DFT results

Crystal, Symmetry, Case, Method, Remark, Result
intermetallic Au2SnBi2 (0 1 0), "P21/m, no. 11", 6.5 Å slab, GGA-PBEsol, doubtful, density of states within about 0.2 eV of the Fermi level 0.304 states/eV per atom
barium strontium gallium silicide (BaSr2Ga2Si2), -, "slab cut parallel to the (010) plane, ~12 Å thick, indexed on the ordered crystal's axes, outermost Ba replaced by Na", r²SCAN, -, density of states within about 0.2 eV of the Fermi level 0.364 states/eV per atom
intermetallic SrMg4Ag2 (0 0 1), "P42/mnm, no. 136", 4.6 Å slab, HSE, doubtful, density of states within about 0.2 eV of the Fermi level 0.342 states/eV per atom
HfRuPtSi2, I-4m2, "(100) surface, 7.9 Å film", DFT-LDA, -, density of states within about 0.2 eV of the Fermi level 0.632 states/eV per atom
Ba5Ga, P4/mmm, "(110) surface, 8.8 Å film", r2SCAN+SOC, -, density of states within about 0.2 eV of the Fermi level 1.473 states/eV per atom
intermetallic Y2CoZn (1 1 0), "P4/mmm, no. 123", 9.6 Å slab, DFT-LDA, -, density of states within about 0.2 eV of the Fermi level 0.840 states/eV per atom; largest spin moment on one atom 0.000 μB
intermetallic AgAl, -, "slab cut parallel to the (100) plane, roughly 9 Å in thickness, corresponding to a {110} face of the cubic parent", DFT-LDA, -, density of states within about 0.2 eV of the Fermi level 0.404 states/eV per atom
intermetallic RuSn2 (1 0 0), "I4/mcm, no. 140", 9.5 Å slab, r²SCAN, -, density of states within about 0.2 eV of the Fermi level 0.727 states/eV per atom
intermetallic CaCu9Cd2 (1 0 0), "P4/mbm, no. 127", 12.4 Å slab, GGA-PBEsol, -, density of states within about 0.2 eV of the Fermi level 0.313 states/eV per atom
yttrium zirconium germanide (YZrGe), "I4/mmm, no. 139", "(0 0 1) surface, 7.9 Å slab", vdW-DF3-opt1, -, density of states within about 0.2 eV of the Fermi level 1.078 states/eV per atom
intermetallic Rh4Pt5 (1 0 0), "I4/mmm, no. 139", 8.2 Å slab, r2SCAN+D3(BJ)-ATM, -, density of states within about 0.2 eV of the Fermi level 1.774 states/eV per atom
intermetallic HfRh6Al5 (0 1 0), "Cmmm, no. 65", 6.3 Å slab, r2SCAN+SOC, doubtful, density of states within about 0.2 eV of the Fermi level 0.690 states/eV per atom